Calculated properties

Formula; Space group; System; measured; Theory; Remark; Result
Y2Ni2Ga; Immm; -0.75% biaxial strain in the (001) plane; -; r2SCAN meta-GGA; -; lowest zone-center optical phonon frequency (negative if imaginary) 124.9 cm^-1
Cu₂GaBTe₄; I4̄, tetragonal; uniaxially strained by -1% along [100]; -; HSE06 hybrid DFT; -; calculated energy gap 1.5 eV
LiAgPb2Cl6; R3; -; -; DFT (PBEsol); -; "second-order elastic constant C33 27.48 GPa; second-order elastic constant C44 7.48 GPa; Poisson's ratio (Hill) 0.390; longitudinal sound velocity vl (polycrystalline) 2.673 km/s; transverse wave speed cT in a polycrystalline solid 1.136 km/s; θD from the mean sound velocity 129.7 K"
ordered InP₀.₂₅As₀.₇₅; P4̄m2, tetragonal; -; -; PET-OMAD-S (machine-learned potential); -; "shear modulus (VRH average) 26.39 GPa; modulus of elasticity (Hill average) 68.36 GPa; second-order elastic constant C11 97.59 GPa; second-order elastic constant C12 25.23 GPa; second-order elastic constant C13 44.19 GPa; second-order elastic constant C33 77.77 GPa"
BeCd₃SeTe₃; Cm, monoclinic; -; -; PET-OMAD-S (machine-learned potential); -; formation energy from the elements -0.4 eV per atom
LuScCu₂O₄; P3̄m1, trigonal; -; -; r2SCAN+D3(BJ); without LO-TO splitting; highest-frequency Γ mode without LO–TO splitting 753 cm^-1
MgTiCuZn; F4̄3m, cubic; pressurized to 20 GPa; -; PET-OMat-S (machine-learned potential); -; mean atomic volume 13 Å³ per atom
ZrSSe; C2/m; -; -; r2SCAN+rVV10; -; "mass per unit volume 4.466 g cm⁻³; average distance from each atom to its closest neighbor 2.608 Å; a-axis lattice constant 12.61 Å; unit-cell parameter b 3.731 Å; lattice constant c 6.462 Å; lattice angle β of the conventional cell 98.37 degrees"
MgMnTeO₆; P312, trigonal; -; -; DFT (PBEsol); not the ground state; mean atomic volume 11 Å³ per atom
Zr₂SnS₆; C2/m, monoclinic; -; -; rVV10; -; mean atomic volume 24 Å³ per atom
Ag₃CuIn₂; Pm, monoclinic; +2.25% shear, axes [001] and [010]; -; HISS; -; calculated energy gap 0.0 eV
CoGaGe; F4̄3m, cubic; -; -; r2SCAN meta-GGA; -; electron-phonon resistivity at 300 K 22 uOhm cm
cubic magnesium fluorozirconate; -; -; -; DFT-LDA; -; calculated energy gap 6.8 eV
HfNb2Se6; P-31m; -; -; SCAN+rVV10; -; mean atomic volume 23 Å³ per atom
FePdCu₂; P4mm, tetragonal; uniaxially strained by +2% along [100]; -; HSE06 hybrid DFT; -; calculated energy gap 0.0 eV
ordered HfAuIn₀.₂₅Ga₀.₇₅; P4̄3m, cubic; -; -; MACE-MPA-0 (machine-learned potential); -; "transverse wave speed cT in a polycrystalline solid 1.690 km/s; θD from the mean sound velocity 204.9 K"
MgHg3S4; P-43m; -; -; r2SCAN meta-GGA; -; formation energy from the elements -0.6 eV per atom
NbRuPdCu; Pmmm, orthorhombic; -; -; HSEsol; -; calculated energy gap 0.0 eV
SrAl₂P₂; R3̄m, rhombohedral; -; -; PBEsol+D3(BJ); -; "second-order elastic constant C44 40.98 GPa; Poisson's ratio (Hill) 0.242; longitudinal sound velocity vl (polycrystalline) 6.435 km/s; transverse wave speed cT in a polycrystalline solid 3.752 km/s; θD from the mean sound velocity 443.1 K"
Pt₄PdAu; P2/m, monoclinic; -; -; DFT-LDA; -; density of electronic states g(E) within roughly 0.4 eV on either side of the Fermi level 1.342 states/eV per atom
Ag₂ZnSnS₃Te; Cm, monoclinic; -; -; r2SCAN meta-GGA; -; lowest zone-center optical phonon frequency (negative if imaginary) 40.96 cm^-1
B3AlP3As; Amm2; -; -; GFN1-xTB (tight binding); without LO-TO splitting; highest-frequency Γ mode without LO–TO splitting 701 cm^-1
HfW₃S₆Te₂; P3m1, trigonal; -; -; rVV10; -; "density of electronic states g(E) within roughly 0.4 eV on either side of the Fermi level 0.191 states/eV per atom; shear modulus (VRH average) 28.59 GPa; modulus of elasticity (Hill average) 72.41 GPa; second-order elastic constant C11 166.0 GPa; second-order elastic constant C12 48.97 GPa; second-order elastic constant C13 12.85 GPa"
Ti₃Ru; Fm3̄m, cubic; -; -; r2SCAN meta-GGA; doubtful: the cells may be in different spin or electronic states, so their differences needn't come from the stated change; "density of electronic states g(E) within roughly 0.2 eV on either side of the Fermi level 1.729 states/eV per atom; average vF 2.987 10⁵ m/s"
LiSr₂O₆I; R3̄, rhombohedral; -; -; DFT (PBEsol); -; "lowest zone-center optical phonon frequency (negative if imaginary) 33.78 cm^-1; ε∞ (isotropic average) 3.674; orientationally averaged refractive index in the long-wavelength limit 1.917; optical anisotropy Δn (ne − no) -0.004"
BaCaMgTe₃; Cmcm, orthorhombic; (100) plane strained biaxially by +1.5%; -; vdW-DF3-opt2; -; "strain energy Es 2.161 meV/atom; average in-plane stress (σxx + σyy)/2 (tensile > 0) 0.692 GPa"
HfTaIr₄Zn₂; P4/mmm, tetragonal; -; -; r2SCAN meta-GGA; -; density of electronic states g(E) within roughly 0.2 eV on either side of the Fermi level 0.252 states/eV per atom
Y2S2Te; P-3m1; -; -; r2SCAN+D3(BJ)+SOC; -; mean atomic volume 26 Å³ per atom
Zr₂AgAl; Cmmm, orthorhombic; -; -; WC; -; density of electronic states g(E) within roughly 0.4 eV on either side of the Fermi level 0.773 states/eV per atom
TaMoS₃Te; P3m1, trigonal; -; -; r2SCAN+D3(BJ); -; "mass per unit volume 6.835 g cm⁻³; average distance from each atom to its closest neighbor 2.489 Å; a-axis lattice constant 3.335 Å; lattice constant c 12.63 Å; mean distance between the molybdenum site and the 6 closest atoms 2.560 Å"
caesium nitrate (CsNO₃); Pmmn, orthorhombic; -; CsNO3 (hexagonal, P31): refractive index 1.55; r2SCAN meta-GGA; -; "lowest zone-center optical phonon frequency (negative if imaginary) 42.97 cm^-1; ε∞ (isotropic average) 2.404; orientationally averaged refractive index in the long-wavelength limit 1.551"
TiTaZn₄; P4/mmm, tetragonal; -; -; HSE06 hybrid DFT; -; formation energy from the elements -0.1 eV per atom